Relaxed structures from a DFT study of PH3 adsorbed on TiN(111), with a full layer of F in the places of the next N

They can include metastable forms and reference structures, such as a clean host or a free molecule. Learned potentials proposed many of the starting structures, and made any amorphous part.

A slab (F12H3N36O12PTi48), relaxed in r2SCAN+rVV10 with the first 48 atoms held:
112
Lattice="10.3475 0 0 -5.1737 8.9612 0 0 0 26" pbc="T T F"
O 1.725 0 5
O 6.898 0 5
O -0.862 1.494 5
O 4.311 1.494 5
O 1.725 2.987 5
O 6.898 2.987 5
O -0.862 4.481 5
O 4.311 4.481 5
O -3.449 5.974 5
O 1.725 5.974 5
O -0.862 7.468 5
O 4.311 7.468 5
Ti 3.449 0 5.95
Ti 8.623 0 5.95
Ti 0.862 1.494 5.95
Ti 6.036 1.494 5.95
Ti -1.725 2.987 5.95
Ti 3.449 2.987 5.95
Ti 0.862 4.481 5.95
Ti 6.036 4.481 5.95
Ti -1.725 5.974 5.95
Ti 3.449 5.974 5.95
Ti -4.311 7.468 5.95
Ti 0.862 7.468 5.95
N 0 0 7.17
N 5.174 0 7.17
N 2.587 1.494 7.17
N 7.761 1.494 7.17
N 0 2.987 7.17
N 5.174 2.987 7.17
N -2.587 4.481 7.17
N 2.587 4.481 7.17
N 0 5.974 7.17
N 5.174 5.974 7.17
N -2.587 7.468 7.17
N 2.587 7.468 7.17
Ti 1.725 0 8.389
Ti 6.898 0 8.389
Ti -0.862 1.494 8.389
Ti 4.311 1.494 8.389
Ti 1.725 2.987 8.389
Ti 6.898 2.987 8.389
Ti -0.862 4.481 8.389
Ti 4.311 4.481 8.389
Ti -3.449 5.974 8.389
Ti 1.725 5.974 8.389
Ti -0.862 7.468 8.389
Ti 4.311 7.468 8.389
N 3.455 0.001 9.625
N 8.625 0.004 9.635
N 0.86 1.5 9.625
N 6.036 1.494 9.617
N -1.718 2.988 9.625
N 3.452 2.992 9.635
N 0.863 4.481 9.617
N 6.034 4.486 9.625
N -1.722 5.979 9.635
N 3.455 5.975 9.625
N -4.311 7.468 9.617
N 0.86 7.473 9.625
Ti 5.182 0.015 10.873
Ti 2.58 1.48 10.866
Ti 7.746 1.507 10.871
Ti 0.008 3.003 10.874
Ti 5.193 2.981 10.873
Ti 2.573 4.495 10.872
Ti 7.753 4.467 10.867
Ti 0.019 5.968 10.872
Ti 5.182 5.989 10.872
Ti -2.601 7.481 10.872
Ti 2.579 7.454 10.869
Ti -5.155 8.956 10.871
N 6.896 2.985 12.029
N 1.724 5.972 12.031
N -3.45 8.958 12.029
N 6.887 0.006 12.096
N -0.857 1.504 12.113
N 4.323 1.486 12.094
N 1.714 2.994 12.096
N -0.851 4.474 12.096
N 4.317 4.49 12.114
N 6.887 5.98 12.095
N -0.857 7.478 12.115
N 4.322 7.461 12.094
Ti 3.386 0.027 13.18
Ti 0.918 1.448 13.178
Ti 6.065 1.544 13.178
Ti 3.438 2.963 13.172
Ti 8.556 3.012 13.178
Ti 6.09 4.438 13.18
Ti 0.892 4.535 13.181
Ti -1.737 5.952 13.171
Ti 3.385 6 13.182
Ti 0.915 7.424 13.181
Ti -4.284 7.519 13.177
Ti 3.438 8.941 13.172
F -0.002 2.985 14.346
F 5.176 0.005 14.353
F 10.33 0.014 14.437
F 7.78 1.485 14.436
F 5.157 2.998 14.435
F 2.614 4.469 14.427
F -0.025 5.991 14.434
F 5.178 5.979 14.352
F -2.569 7.458 14.433
F 2.597 1.514 14.484
F -2.575 4.501 14.484
F 2.599 7.491 14.48
H -1.012 3.944 16.92
H 0.359 2.427 17.172
P 0.356 3.841 17.285
H 0.066 3.809 18.674

A slab (F12H3N36O12PTi48), relaxed in r2SCAN+rVV10 with the first 48 atoms held:
112
Lattice="10.3475 0 0 -5.1737 8.9612 0 0 0 26" pbc="T T F"
O 1.725 0 5
O 6.898 0 5
O -0.862 1.494 5
O 4.311 1.494 5
O 1.725 2.987 5
O 6.898 2.987 5
O -0.862 4.481 5
O 4.311 4.481 5
O -3.449 5.974 5
O 1.725 5.974 5
O -0.862 7.468 5
O 4.311 7.468 5
Ti 3.449 0 5.95
Ti 8.623 0 5.95
Ti 0.862 1.494 5.95
Ti 6.036 1.494 5.95
Ti -1.725 2.987 5.95
Ti 3.449 2.987 5.95
Ti 0.862 4.481 5.95
Ti 6.036 4.481 5.95
Ti -1.725 5.974 5.95
Ti 3.449 5.974 5.95
Ti -4.311 7.468 5.95
Ti 0.862 7.468 5.95
N 0 0 7.17
N 5.174 0 7.17
N 2.587 1.494 7.17
N 7.761 1.494 7.17
N 0 2.987 7.17
N 5.174 2.987 7.17
N -2.587 4.481 7.17
N 2.587 4.481 7.17
N 0 5.974 7.17
N 5.174 5.974 7.17
N -2.587 7.468 7.17
N 2.587 7.468 7.17
Ti 1.725 0 8.389
Ti 6.898 0 8.389
Ti -0.862 1.494 8.389
Ti 4.311 1.494 8.389
Ti 1.725 2.987 8.389
Ti 6.898 2.987 8.389
Ti -0.862 4.481 8.389
Ti 4.311 4.481 8.389
Ti -3.449 5.974 8.389
Ti 1.725 5.974 8.389
Ti -0.862 7.468 8.389
Ti 4.311 7.468 8.389
N 3.456 0.001 9.625
N 8.626 0.005 9.635
N 0.86 1.499 9.624
N 6.036 1.494 9.617
N -1.718 2.989 9.625
N 3.452 2.991 9.636
N 0.863 4.481 9.617
N 6.034 4.486 9.625
N -1.722 5.978 9.636
N 3.456 5.975 9.626
N -4.311 7.468 9.617
N 0.86 7.473 9.624
Ti 5.184 0.014 10.872
Ti 2.578 1.481 10.867
Ti 7.746 1.507 10.873
Ti 0.01 3.001 10.872
Ti 5.193 2.983 10.873
Ti 2.572 4.494 10.872
Ti 7.752 4.468 10.868
Ti 0.019 5.97 10.871
Ti 5.184 5.988 10.872
Ti -2.601 7.481 10.872
Ti 2.578 7.456 10.867
Ti -5.155 8.956 10.871
N 1.723 0 12.029
N 6.896 2.986 12.03
N 1.722 5.973 12.029
N 6.887 0.005 12.092
N -0.856 1.503 12.114
N 4.323 1.488 12.098
N 1.713 2.993 12.093
N -0.852 4.475 12.097
N 4.319 4.49 12.117
N 6.887 5.979 12.095
N -0.855 7.478 12.114
N 4.323 7.462 12.097
Ti 3.385 0.023 13.18
Ti 0.918 1.452 13.18
Ti 6.07 1.542 13.178
Ti 3.433 2.968 13.172
Ti 8.558 3.009 13.18
Ti 6.093 4.436 13.184
Ti 0.895 4.529 13.178
Ti -1.739 5.956 13.17
Ti 3.383 5.998 13.179
Ti 0.918 7.426 13.181
Ti -4.277 7.518 13.175
Ti 3.433 8.942 13.172
F 5.174 5.987 14.348
F 5.177 0.004 14.351
F 10.331 0.009 14.431
F 7.783 1.483 14.439
F 0.004 2.992 14.351
F 5.152 2.99 14.425
F 2.608 4.473 14.439
F -0.017 5.985 14.432
F -2.567 7.457 14.441
F 2.6 1.512 14.481
F -2.56 4.501 14.477
F 2.602 7.487 14.483
H -3.57 6.337 16.829
P 5.913 5.309 17.29
H 4.785 6.171 17.332
H 6.242 5.539 18.652

A slab (F12H3N36O12PTi48), relaxed in r2SCAN+rVV10 with the first 48 atoms held:
112
Lattice="10.3475 0 0 -5.1737 8.9612 0 0 0 26" pbc="T T F"
O 1.725 0 5
O 6.898 0 5
O -0.862 1.494 5
O 4.311 1.494 5
O 1.725 2.987 5
O 6.898 2.987 5
O -0.862 4.481 5
O 4.311 4.481 5
O -3.449 5.974 5
O 1.725 5.974 5
O -0.862 7.468 5
O 4.311 7.468 5
Ti 3.449 0 5.95
Ti 8.623 0 5.95
Ti 0.862 1.494 5.95
Ti 6.036 1.494 5.95
Ti -1.725 2.987 5.95
Ti 3.449 2.987 5.95
Ti 0.862 4.481 5.95
Ti 6.036 4.481 5.95
Ti -1.725 5.974 5.95
Ti 3.449 5.974 5.95
Ti -4.311 7.468 5.95
Ti 0.862 7.468 5.95
N 0 0 7.17
N 5.174 0 7.17
N 2.587 1.494 7.17
N 7.761 1.494 7.17
N 0 2.987 7.17
N 5.174 2.987 7.17
N -2.587 4.481 7.17
N 2.587 4.481 7.17
N 0 5.974 7.17
N 5.174 5.974 7.17
N -2.587 7.468 7.17
N 2.587 7.468 7.17
Ti 1.725 0 8.389
Ti 6.898 0 8.389
Ti -0.862 1.494 8.389
Ti 4.311 1.494 8.389
Ti 1.725 2.987 8.389
Ti 6.898 2.987 8.389
Ti -0.862 4.481 8.389
Ti 4.311 4.481 8.389
Ti -3.449 5.974 8.389
Ti 1.725 5.974 8.389
Ti -0.862 7.468 8.389
Ti 4.311 7.468 8.389
N 3.452 0.005 9.635
N 8.629 0.001 9.625
N 0.863 1.494 9.617
N 6.034 1.499 9.625
N -1.722 2.992 9.635
N 3.455 2.988 9.625
N 0.86 4.487 9.625
N 6.037 4.481 9.617
N -1.718 5.975 9.625
N 3.452 5.979 9.635
N -4.314 7.474 9.625
N 0.863 7.468 9.617
Ti 0.008 0.015 10.873
Ti 2.573 1.508 10.871
Ti 7.753 1.48 10.867
Ti 0.019 2.982 10.872
Ti 5.182 3.002 10.873
Ti 2.58 4.468 10.868
Ti 7.747 4.494 10.873
Ti 0.008 5.989 10.873
Ti 5.192 5.969 10.871
Ti -2.594 7.454 10.867
Ti 2.573 7.481 10.872
Ti 0.018 8.956 10.873
N 1.724 2.986 12.03
N 6.898 5.971 12.03
N 1.722 8.959 12.03
N 1.713 0.006 12.095
N -0.852 1.487 12.095
N 4.317 1.504 12.115
N 6.887 2.993 12.096
N -0.857 4.491 12.115
N 4.322 4.474 12.095
N 1.713 5.98 12.096
N -0.851 7.461 12.095
N 4.317 7.478 12.115
Ti 8.556 0.026 13.181
Ti 0.892 1.547 13.176
Ti 6.09 1.451 13.181
Ti 3.386 3.012 13.18
Ti 8.611 2.965 13.173
Ti 0.915 4.438 13.181
Ti 6.064 4.531 13.178
Ti -1.788 6 13.181
Ti 3.438 5.954 13.172
Ti -4.256 7.423 13.179
Ti 0.892 7.518 13.179
Ti -1.737 8.939 13.171
F 0.003 0.005 14.344
F 5.154 0.012 14.434
F 2.606 1.483 14.436
F -0.017 2.998 14.435
F 5.176 2.993 14.353
F -2.568 4.471 14.433
F 0.003 5.979 14.353
F 5.155 5.987 14.437
F 2.607 7.457 14.435
F 7.772 1.516 14.48
F 2.6 4.502 14.48
F -2.575 7.49 14.482
H 1.564 0.238 16.785
H 5.574 7.503 16.828
P -4.819 8.797 17.41
H -4.155 8.371 18.59

A slab (F12H3N36O12PTi48), relaxed in rev-vdW-DF2 with the first 48 atoms held:
112
Lattice="10.362 0 0 -5.181 8.9737 0 0 0 26.0364" pbc="T T F"
O 1.727 0 5.007
O 6.908 0 5.007
O -0.863 1.496 5.007
O 4.317 1.496 5.007
O 1.727 2.991 5.007
O 6.908 2.991 5.007
O -0.863 4.487 5.007
O 4.317 4.487 5.007
O -3.454 5.982 5.007
O 1.727 5.982 5.007
O -0.863 7.479 5.007
O 4.317 7.479 5.007
Ti 3.454 0 5.958
Ti 8.635 0 5.958
Ti 0.863 1.496 5.958
Ti 6.045 1.496 5.958
Ti -1.727 2.991 5.958
Ti 3.454 2.991 5.958
Ti 0.863 4.487 5.958
Ti 6.045 4.487 5.958
Ti -1.727 5.982 5.958
Ti 3.454 5.982 5.958
Ti -4.317 7.479 5.958
Ti 0.863 7.479 5.958
N 0 0 7.18
N 5.181 0 7.18
N 2.591 1.496 7.18
N 7.772 1.496 7.18
N 0 2.991 7.18
N 5.181 2.991 7.18
N -2.591 4.487 7.18
N 2.591 4.487 7.18
N 0 5.982 7.18
N 5.181 5.982 7.18
N -2.591 7.479 7.18
N 2.591 7.479 7.18
Ti 1.727 0 8.401
Ti 6.908 0 8.401
Ti -0.863 1.496 8.401
Ti 4.317 1.496 8.401
Ti 1.727 2.991 8.401
Ti 6.908 2.991 8.401
Ti -0.863 4.487 8.401
Ti 4.317 4.487 8.401
Ti -3.454 5.982 8.401
Ti 1.727 5.982 8.401
Ti -0.863 7.479 8.401
Ti 4.317 7.479 8.401
N 3.459 0.001 9.639
N 8.637 0.004 9.647
N 0.862 1.501 9.639
N 6.044 1.496 9.633
N -1.722 2.992 9.639
N 3.456 2.995 9.647
N 0.864 4.488 9.633
N 6.042 4.492 9.639
N -1.725 5.986 9.647
N 3.459 5.984 9.639
N -4.317 7.479 9.633
N 0.862 7.483 9.639
Ti 5.188 0.012 10.887
Ti 2.585 1.485 10.88
Ti 7.76 1.506 10.884
Ti 0.007 3.004 10.887
Ti 5.196 2.987 10.885
Ti 2.579 4.498 10.885
Ti 7.765 4.477 10.88
Ti 0.015 5.978 10.885
Ti 5.188 5.995 10.886
Ti -2.602 7.489 10.885
Ti 2.584 7.468 10.881
Ti -5.166 8.969 10.884
N 6.899 0.005 12.109
N -0.859 1.504 12.126
N 4.326 1.49 12.109
N 1.718 2.996 12.109
N 6.906 2.99 12.057
N -0.855 4.482 12.11
N 4.322 4.495 12.127
N 1.727 5.982 12.058
N 6.899 5.987 12.108
N -0.859 7.486 12.127
N 4.326 7.473 12.109
N -3.454 8.972 12.057
Ti 3.403 0.021 13.197
Ti 0.908 1.46 13.195
Ti 6.068 1.535 13.195
Ti 3.443 2.973 13.192
Ti 8.582 3.011 13.194
Ti 0.889 4.529 13.197
Ti 6.088 4.454 13.197
Ti -1.738 5.964 13.191
Ti 3.404 6.002 13.198
Ti 0.906 7.445 13.197
Ti -4.295 7.518 13.195
Ti 3.443 8.957 13.192
F 5.183 0.005 14.4
F -0.001 2.99 14.394
F 5.185 5.987 14.4
F 10.35 0.011 14.467
F 2.597 1.51 14.505
F 7.788 1.491 14.467
F 5.169 3.001 14.465
F -2.581 4.5 14.505
F 2.611 4.48 14.461
F -0.017 5.997 14.463
F -2.576 7.472 14.466
F 2.599 7.494 14.502
H -1.115 4.01 17.028
H 0.195 2.44 17.351
P 0.254 3.867 17.414
H -0.062 3.892 18.808

A slab (F12H3N36O12PTi48), relaxed in vdW-DF2 with the first 48 atoms held:
112
Lattice="10.6041 0 0 -5.3021 9.1834 0 0 0 26.6448" pbc="T T F"
O 1.768 0 5.124
O 7.069 0 5.124
O -0.883 1.531 5.124
O 4.418 1.531 5.124
O 1.768 3.061 5.124
O 7.069 3.061 5.124
O -0.883 4.592 5.124
O 4.418 4.592 5.124
O -3.535 6.122 5.124
O 1.768 6.122 5.124
O -0.883 7.653 5.124
O 4.418 7.653 5.124
Ti 3.534 0 6.098
Ti 8.837 0 6.098
Ti 0.883 1.531 6.098
Ti 6.186 1.531 6.098
Ti -1.768 3.061 6.098
Ti 3.534 3.061 6.098
Ti 0.883 4.592 6.098
Ti 6.186 4.592 6.098
Ti -1.768 6.122 6.098
Ti 3.534 6.122 6.098
Ti -4.418 7.653 6.098
Ti 0.883 7.653 6.098
N 0 0 7.348
N 5.302 0 7.348
N 2.651 1.531 7.348
N 7.953 1.531 7.348
N 0 3.061 7.348
N 5.302 3.061 7.348
N -2.651 4.592 7.348
N 2.651 4.592 7.348
N 0 6.122 7.348
N 5.302 6.122 7.348
N -2.651 7.653 7.348
N 2.651 7.653 7.348
Ti 1.768 0 8.597
Ti 7.069 0 8.597
Ti -0.883 1.531 8.597
Ti 4.418 1.531 8.597
Ti 1.768 3.061 8.597
Ti 7.069 3.061 8.597
Ti -0.883 4.592 8.597
Ti 4.418 4.592 8.597
Ti -3.535 6.122 8.597
Ti 1.768 6.122 8.597
Ti -0.883 7.653 8.597
Ti 4.418 7.653 8.597
N 3.539 0.001 9.861
N 8.839 0.003 9.868
N 0.882 1.535 9.861
N 6.186 1.531 9.856
N -1.763 3.062 9.861
N 3.537 3.065 9.868
N 0.884 4.592 9.856
N 6.184 4.596 9.861
N -1.765 6.126 9.868
N 3.539 6.123 9.862
N -4.418 7.653 9.856
N 0.883 7.657 9.861
Ti 5.309 0.011 11.139
Ti 2.645 1.521 11.133
Ti 7.942 1.54 11.136
Ti 0.007 3.072 11.141
Ti 5.317 3.057 11.139
Ti 2.64 4.602 11.137
Ti 7.947 4.583 11.132
Ti 0.015 6.118 11.137
Ti 5.309 6.133 11.139
Ti 2.645 7.644 11.135
Ti -2.662 7.663 11.138
Ti -5.288 9.179 11.136
N 7.063 0.004 12.391
N -0.88 1.536 12.407
N 4.426 1.527 12.392
N 1.761 3.066 12.391
N 7.067 3.06 12.353
N -0.876 4.588 12.393
N 4.422 4.597 12.408
N 1.767 6.122 12.355
N 7.062 6.127 12.39
N 4.425 7.65 12.392
N -0.88 7.659 12.407
N -3.535 9.181 12.353
Ti 3.495 0.019 13.501
Ti 0.922 1.503 13.499
Ti 6.205 1.559 13.499
Ti 3.523 3.045 13.497
Ti 8.793 3.079 13.498
Ti 0.905 4.624 13.501
Ti 6.223 4.568 13.501
Ti -1.778 6.106 13.495
Ti 3.494 6.139 13.502
Ti 0.919 7.628 13.501
Ti -4.401 7.683 13.499
Ti 3.525 9.169 13.496
F 5.303 0.004 14.722
F -0.002 3.057 14.714
F 5.305 6.126 14.722
F 10.595 0.01 14.772
F 2.656 1.541 14.809
F 7.967 1.528 14.775
F 5.294 3.068 14.769
F -2.643 4.602 14.809
F 2.669 4.587 14.769
F -0.014 6.135 14.768
F -2.639 7.649 14.773
F 2.658 7.665 14.805
H -1.147 4.272 17.274
H 0.062 2.644 17.708
P 0.193 4.062 17.711
H -0.146 4.179 19.089
